DFT results

We ran rVV10 on Au substituting for Ag (11-fold site) in La2Ag3Cu2 in C2/m (1 in 12) and found that its average DOS within approximately ±0.4 eV of the Fermi level is 0.626 states/eV per atom.
When the point defect In_Al^{0} (site 1 of 4) in Al2 In1 Sb3 in Pm (48 atoms/cell) is calculated with CAM-B3LYP, the calculated largest Eg near the Fermi energy is 3.909 eV and the calculated energy of the lowest unoccupied state relative to the highest occupied state is 3.909 eV.
We ran PBEsol on the point defect V_Fe^{0} in C15 YbFe2 in Fd-3m (Yb-rich limit, 24-atom supercell) (remark: doubtful) and found that its defect formation energy is 1.84 eV.
When the point defect Bi_Sb in Fe1 Sb3 Zr5 in P63/mcm (1/12 substitution) is calculated with HSE06 (remark: doubtful: the cell may not be fully relaxed), the total spin moment per cell is 6.71 μ_B and the maximum local spin moment is 2.468 μ_B.
When Nb substituting for Hf (3-fold site) in Hf3C2Si in P63/mmc (1 in 18) is calculated with MS0 (remark: doubtful: it includes the strain energy of another functional's geometry), the ΔE_sub is 0.65 eV.
We ran r2SCAN on the point defect Zr_i^{0} in As4 Ti4 Zr3 in Immm (33-atom supercell, elemental reference states) and found that its defect formation energy is 2.82 eV.
We ran HSE06 on a Co2 Fe1 Ni2(110) slab in I4mm (thickness t = 3.5 Å) and found that its calculated energy band gap is 0.00 eV.
When an isolated sheet of Se8 Ta1 Zr3 in R-3m (1 ML) is calculated with rVV10, the heat of formation is -1.05 eV per atom.
We ran r2SCAN on Bi1 S6 Sb2 Sc1 in Cm (remark: doubtful: it includes the strain energy of another functional's geometry) and found that its heat of formation is -0.70 eV per atom.
We ran HSE06 on the point defect As_Sn in C2 Ge1 Si2 Sn1 in P63mc (1/8 substitution) and found that its ΔE_sub is 1.48 eV.
When a Cd1 Mg1 Se1 Te1(11-20) slab in R3m (thickness t = 8.8 Å) is calculated with HISS+SOC, the E_vac − E_VBM is 6.25 eV.
When Rh1 Sc1 Si3 in Cmmm is calculated with PET-OMAD-S (machine-learned potential), the heat of formation is -0.73 eV per atom.
When the point defect Sb_Sn in Sn3 Zr5 in P63/mcm (1/12 substitution) is calculated with SOGGA, the average DOS within approximately ±0.4 eV of the Fermi level is 0.685 states/eV per atom.
We ran LDA on O substituting for F (site 2 of 6) in a sheet of ZnBi2F12 (2.78% O) (remark: doubtful: the result may have an error that comes from the set-up or the analysis) and found that its calculated largest Eg near the Fermi energy is 1.432 eV.
We ran LDA on the (100) surface of Mg4AgCu in I422 (16.2 Å film) (remark: doubtful: it includes the strain energy of another functional's geometry) and found that its specific surface energy is 1.14 J/m^2.
When Mg5Y6Bi in Immm is calculated with HSE06, the average DOS within approximately ±0.4 eV of the Fermi level is 0.607 states/eV per atom.
When a quaternary Heusler MnRhCoSn(110) slab (thickness t = 8.6 Å) is calculated with HSE06, the work function Φ is 4.57 eV.
When the point defect Ge_Al in Al1 Ga2 In2 N5 in Cm (with 14.3% germanium) is calculated with HSE06, the calculated largest Eg near the Fermi energy is 1.735 eV and the calculated energy of the lowest unoccupied state relative to the highest occupied state is 0.000 eV.
When the point defect Al_In^{0} (site 2 of 5) in Al1 In5 N6 in P3m1 (36 atoms/cell) is calculated with r2SCAN, the average outward breathing displacement of the defect's nearest neighbours is -0.217 Å and the maximum atomic displacement in the host lattice is 0.246 Å.
We ran optB86b-vdW on a Co2 Mo1 Ni1(100) slab in I-4m2 (thickness t = 7.1 Å) and found that its net magnetization is 0.41 μB per atom.
We ran PBEsol on a slab cut parallel to the (001) plane of Al1 Ni2 Pt6 (thickness: approx. 8 Å, indexing: ordered cell, substitution: Pd for outermost Pt) and found that its mean nearest-neighbor separation is 2.570 Å, its thickness d from the bottommost to the topmost atom is 6.570 Å and its substituent–host NN distance in the slab is 2.587 Å.
When Al1 In2 Sb3 in P1 is calculated with HSE03, the average DOS within approximately ±0.4 eV of the Fermi level is 0.350 states/eV per atom.
We ran r2SCAN on the point defect Sb_As (site 2 of 6) in As6 In7 P1 in P1 (1/12 substitution) and found that its cell parameter a is 4.325 Å, its lattice parameter b is 7.483 Å, its c is 12.95 Å, its avg. dopant–NN distance (4 neighbors) is 2.783 Å and its volume change per atom is 1.621 %.
When the point defect Se_i^{0} in Hf4 Se6 Te4 Zr1 in P3m1 (45 atoms/cell) is calculated with rVV10, the average DOS within approximately ±0.4 eV of the Fermi level is 0.267 states/eV per atom.
When a neutral As-on-Sb antisite in In4PAs2Sb in P-42m (32-atom cell) is calculated with SOGGA, the calculated energy of the lowest unoccupied state relative to the highest occupied state is 0.042 eV.
When the point defect Cu_Mo in D019 MoIr3 (1/6 substitution) is calculated with PET-OMat-S (machine-learned potential), the ΔE_sub is 1.55 eV.
We ran HSE06 on Al5P2Sb3 in R3m and found that its heat of formation is -0.38 eV per atom.
When the point defect V_W^{0} (site 1 of 2) in N4 W3 Zr3 in C2 (30 atoms/cell) is calculated with r2SCAN, the average outward breathing displacement of the defect's nearest neighbours is 0.092 Å and the maximum atomic displacement in the host lattice is 0.130 Å.
When an ordered Rb0.5Li0.5Br(100) slab in Immm (thickness t = 8.5 Å) is calculated with PBEsol+D3, the CBM depth below vacuum is 2.07 eV.
When a neutral Se vacancy (site 3 of 5) in MgZn5SSe5 in Pm (24-atom cell) is calculated with LDA, the calculated largest Eg near the Fermi energy is 1.099 eV and the calculated energy of the lowest unoccupied state relative to the highest occupied state is 1.099 eV.
We ran PET-MAD-S 1.6 (machine-learned potential) on Hg2 S1 Se4 Sn4 Te1 in Cmmm and found that its mean atomic volume is 26.4 Å³ per atom.
When ordered LaP0.2Sb0.8 in I4/mmm is calculated with PET-MAD-S 1.6 (machine-learned potential), the bulk elastic modulus is 49 GPa.